crystal & symmetry & case & functional & result \\
\hline
AlGeAsO6 & P42nm & - & r²SCAN & density 5.52 g/cm³; energy above competing phases 3 meV/atom; cohesive energy 5.10 eV/atom \\
ScTaRu2 & Fm-3m & - & r²SCAN & density 11.22 g/cm³; energy above competing phases -58 meV/atom; cohesive energy 6.82 eV/atom; states at Fermi level 0.10 per eV per atom \\
CsMg4Sb2O6F7 & P312 & - & r²SCAN & density 4.25 g/cm³; energy above competing phases 104 meV/atom; cohesive energy 4.59 eV/atom \\
HfSi2N4 & R-3m & - & r²SCAN & density 6.17 g/cm³; cohesive energy 6.24 eV/atom \\
ZrHgCd & Pnma & - & r²SCAN & density 10.54 g/cm³; cohesive energy 2.57 eV/atom; states at Fermi level 0.539 per eV per atom \\
CuHg2GaS4 & I-42m & - & r²SCAN & density 6.24 g/cm³; energy above competing phases 33 meV/atom; cohesive energy 2.88 eV/atom \\
Cu15PdGa16Se16S15I & P1 & - & r2SCANh & density 5.12 g/cm³; energy above competing phases 39 meV/atom \\
Yb4Al2Sb2Se3 & R-3m & - & r²SCAN & density 7.05 g/cm³; cohesive energy 4.00 eV/atom \\
Ni2GeSi & Pmn21 & - & LDA & density 7.47 g/cm³; energy above competing phases 6 meV/atom; states at Fermi level 0.26 per eV per atom \\
Sc2Te2Se & Immm & - & r²SCAN & density 5.01 g/cm³; energy above competing phases 50 meV/atom; cohesive energy 4.59 eV/atom \\
TiV47Ga15BC16 & Pmm2 & no spin & r²SCAN & density 6.44 g/cm³; cohesive energy 5.43 eV/atom; states at Fermi level 0.548 per eV per atom \\
Sc4Zr2Nb4GeC8 & P2/m & - & r²SCAN & density 5.70 g/cm³; energy above competing phases 61 meV/atom; cohesive energy 6.98 eV/atom; states at Fermi level 0.46 per eV per atom \\
Ti2HgC & P-3m1 & - & r²SCAN & density 8.53 g/cm³; energy above competing phases 62 meV/atom; cohesive energy 4.98 eV/atom; states at Fermi level 0.43 per eV per atom \\
Sr2Bi2O2Se3 & C2/m & - & r²SCAN & density 6.42 g/cm³; energy above competing phases -53 meV/atom; cohesive energy 4.07 eV/atom \\
Hf3Si4Se & I-4m2 & - & r²SCAN & density 8.82 g/cm³; cohesive energy 5.87 eV/atom; states at Fermi level 0.269 per eV per atom \\
ThZrAs2 & R-3m & - & r²SCAN & density 8.34 g/cm³; energy above competing phases 41 meV/atom; cohesive energy 5.77 eV/atom; states at Fermi level 0.55 per eV per atom \\